Within SevenNet-l3i5 (machine-learned potential), aluminum arsenate (AlAsO4) [P2_1] is found to have a minimum optical phonon frequency ω_min at the Γ point (imaginary modes negative) of -46.05 cm^-1.
Within PET-MAD-S 1.6 (machine-learned potential), Nb4SbSe8 [F-43m] is found to have a minimum optical phonon frequency ω_min at the Γ point (imaginary modes negative) of 27.70 cm^-1.
Within PBEsol, ScAuAg [I4mm] is found to have a minimum optical phonon frequency ω_min at the Γ point (imaginary modes negative) of 115.0 cm^-1.
Pd3Ni7 [C2/m] was studied in MEAM (force field), where its minimum optical phonon frequency ω_min at the Γ point (imaginary modes negative) equals 111.7 cm^-1.
Within PBEsol, Ru3NiAl6 [Amm2] is found to have a minimum optical phonon frequency ω_min at the Γ point (imaginary modes negative) of 128.6 cm^-1.
Within PBEsol, Au5Ag2Cu [I4/mmm] is found to have a minimum optical phonon frequency ω_min at the Γ point (imaginary modes negative) of 57.38 cm^-1.
HfZrMoIr [F-43m] was studied in PBEsol, where its minimum optical phonon frequency ω_min at the Γ point (imaginary modes negative) equals 142.1 cm^-1.
PtCuAl [P-3m1] was studied in MACE-MPA-0 (machine-learned potential), where its minimum optical phonon frequency ω_min at the Γ point (imaginary modes negative) equals 54.77 cm^-1.
Within PBEsol, IrCu3 [R-3m] is found to have a minimum optical phonon frequency ω_min at the Γ point (imaginary modes negative) of 73.56 cm^-1.
Within PBEsol, ZrCo4P2 [P4_2/mnm] is found to have a minimum optical phonon frequency ω_min at the Γ point (imaginary modes negative) of 135.0 cm^-1.
Within PET-OMat-S (machine-learned potential), Fe4Pd4Ni [I4/mmm] is found to have a minimum optical phonon frequency ω_min at the Γ point (imaginary modes negative) of 101.0 cm^-1.
Within SevenNet-0 (machine-learned potential), Sr2MgNiIn6 [P-3m1] is found to have a minimum optical phonon frequency ω_min at the Γ point (imaginary modes negative) of 30.93 cm^-1.
Pd8AgGa2 [C2/m] was studied in PBEsol, where its minimum optical phonon frequency ω_min at the Γ point (imaginary modes negative) equals 80.89 cm^-1.
Within SevenNet-0 (machine-learned potential), Sc2ZrAl5 [I4/mmm] is found to have a minimum optical phonon frequency ω_min at the Γ point (imaginary modes negative) of 119.1 cm^-1.
InAl4Sb5 [I-4m2] was studied in PBEsol, where its minimum optical phonon frequency ω_min at the Γ point (imaginary modes negative) equals 39.03 cm^-1.
MgInSnBi [P4mm] was studied in PBEsol, where its minimum optical phonon frequency ω_min at the Γ point (imaginary modes negative) equals 27.09 cm^-1.